DFT results

PBEsol run on IrCr(110) (space group P4/mmm, #123), 16.8 Å thick film (remark: doubtful: the cells may be in different spin or electronic states, so their differences needn't come from the stated change) finished: magnetic moment per atom = 0.14 μB/atom
r2SCAN run on Hf2NaN3 (space group P-3m1, #164), point defect K_Na, site fraction 1/4 finished: cell length a = 3.246 Å, cell parameter along the c axis = 8.561 Å, average nearest-neighbor distance at the 6-coordinate dopant site = 2.677 Å, relative change in mean atomic volume = 3.474 %
r²SCAN+SOC run on IrLaGe(11-20) (space group P6_3/mmc, #194), 4.3 Å thick film (remark: doubtful) finished: electronic DOS in a window of about ±0.2 eV centered on the Fermi energy = 0.502 states/eV per atom
r2SCAN run on C40 MoSi2, point defect Cd_Si, site fraction 1/18 finished: substitutional energy = 2.28 eV
r2SCAN run on CaNi3Sb2 (space group C2/m), (100) surface, 14.2 Å film finished: electronic DOS in a window of about ±0.2 eV centered on the Fermi energy = 0.655 states/eV per atom
r2SCAN run on Sn4Si4CGe7 (space group Cm) finished: ΔH_f = 0.20 eV per atom
HSE06 run on Al3Cu2Sr4(010) (space group C2/m, #12), 4.0 Å thick film finished: workfunction = 2.39 eV
HSE06 run on AlV3 (space group Pm-3n, #223) finished: electronic DOS in a window of about ±0.4 eV centered on the Fermi energy = 1.133 states/eV per atom
PBEsol run on tetragonal TaAgO3(101), 9.6 Å thick film finished: IP = 6.42 eV
SevenNet-l3i5 (machine-learned potential) run on ordered Mg0.25Hg0.25Zn0.5Se0.75S0.25 (space group Cm, #8) finished: G_VRH = 17.35 GPa, Young's modulus (Voigt–Reuss–Hill average) = 46.70 GPa, maximum phonon frequency at Γ (simulation cell) = 326.9 1/cm, MgHgZn2Se4–MgHgZn2S4 mixing energy (Cm endmembers as reference) = -9.039 meV atom⁻¹, polycrystalline Poisson's ratio ν (Hill average) = 0.346, longitudinal wave speed c_L in a polycrystal = 3.790 km/s
SevenNet-l3i5 (machine-learned potential) run on CsRb3Br4F4 (space group Amm2) finished: polycrystalline shear wave velocity = 1.342 km/s, Θ_D (elastic) = 144.5 K
r2SCAN run on Al5Ni2CoRu2 (space group P4mm, #99), neutral point defect Vac_Co, 40-atom supercell finished: average outward displacement of the defect's nearest neighbors = -0.008 Å, maximum change in position of a host atom = 0.034 Å
HSE06 run on Cs5HF4 (space group I4/m, #87), neutral point defect H_i, 30-atom supercell finished: computed largest eigenvalue gap in the neighborhood of the Fermi level = 2.660 eV, computed HOMO-LUMO energy gap ΔE_HL = 1.507 eV, cell spin magnetic moment = 1 μ_B, largest on-site spin moment = 0.035 μ_B
PET-OMat-S (machine-learned potential) run on In2Cu6Au (space group C2/m, #12) finished: Θ_D (elastic) = 220.7 K
PBEsol run on TiTa2NbC4 (space group I-4m2) finished: computed band gap = 0.00 eV
HSE06 run on ordered Mg0.5Cd0.5S0.5Se0.5 (space group Cm, #8) finished: electron band mass = 0.20 m0
r²SCAN0 run on Cu3N (space group Pm-3m, #221), point defect Ag_Cu, site fraction 1/24 finished: computed largest eigenvalue gap in the neighborhood of the Fermi level = 1.741 eV, computed HOMO-LUMO energy gap ΔE_HL = 1.741 eV; vs experiment: undoped Cu3N (anti-ReO3, Pm-3m): optical gap = 1.92 eV (UV-vis absorption)
r2SCAN run on RhTi2 (space group I4/mmm, #139), point defect Nb_Ti, 2.78% Nb-doped finished: electronic DOS in a window of about ±0.4 eV centered on the Fermi energy = 0.549 states/eV per atom
PBEsol run on PtPd3Bi8 (space group R-3), (0001) surface, 11.7 Å film finished: surface formation energy = 0.80 J/m2
HSE06 run on K2BC3N3 (space group Fdd2, #43) finished: average volume per atom = 18.3 A^3/atom
BEEF-vdW run on ZrS3 (space group P2_1/m, #11) finished: computed largest eigenvalue gap in the neighborhood of the Fermi level = 1.260 eV, computed HOMO-LUMO energy gap ΔE_HL = 1.260 eV; vs experiment: optical gap = 2.17 eV (monoclinic, single crystal, optical transmission)
PBEsol run on cotunnite PbCl2(001), 10.0 Å thick film finished: IP = 7.06 eV
r²SCAN+rVV10 run on Pt5Ag4 (space group I4/mmm, #139) finished: electronic DOS in a window of about ±0.4 eV centered on the Fermi energy = 0.825 states/eV per atom
HSE06 run on η2-CuAl, point defect In_Cu (site 3 of 3), site fraction 1/15 finished: electronic DOS in a window of about ±0.4 eV centered on the Fermi energy = 0.198 states/eV per atom